First-principles data

r2SCAN meta-GGA predicts that Mg$_{2}$Sc$_{3}$Ni$_{2}$ in #65 has an E$_{form}$ of -0.27 eV per atom.
BEEF-vdW predicts that ordered Hf$_{0.8}$Zr$_{0.2}$S$_{1.6}$Te$_{0.4}$ in #12 (remark: doubtful: it includes the strain energy of another functional's geometry) has an E$_{form}$ of -1.45 eV per atom.
r²SCAN+rVV10 predicts that orthorhombic perovskite scandium chromite (remark: not the ground state; doubtful: it includes the strain energy of another functional's geometry) has an E$_{form}$ of -3.20 eV per atom.
vdW-DF-cx predicts that Pd$_{8}$Zn$_{2}$Sb in #12 (remark: doubtful: it includes the strain energy of another functional's geometry) has an E$_{form}$ of -0.36 eV per atom.
r2SCAN meta-GGA predicts that Ti$_{4}$MoCo$_{3}$ in #123 has an E$_{form}$ of -0.24 eV per atom.
DFT (PBEsol) gives Ti6HfCN6 in R3m an E$_{form}$ of -1.77 eV per atom.
OFR2 predicts that AgSi$_{2}$Bi$_{3}$ in #9 (remark: doubtful: it includes the strain energy of another functional's geometry) has an E$_{form}$ of 0.35 eV per atom.
HSE06 hybrid DFT predicts that ScTi$_{3}$ in #59 (remark: doubtful: it includes the strain energy of another functional's geometry) has an E$_{form}$ of 0.06 eV per atom.
rev-vdW-DF2 predicts that Hf3Cu in P4/mmm (remark: doubtful: it includes the strain energy of another functional's geometry) has an E$_{form}$ of -0.11 eV per atom.
HSE06 hybrid DFT predicts that LaPt$_{4}$Ni in #191 has an E$_{form}$ of -0.79 eV per atom.
vdW-DF2 gives Ti$_{4}$FeRh in #123 (remark: doubtful: it includes the strain energy of another functional's geometry) an E$_{form}$ of -0.41 eV per atom.
DFT (PBEsol) predicts that Nb$_{4}$MoGe$_{3}$ in #140 has an E$_{form}$ of -0.51 eV per atom.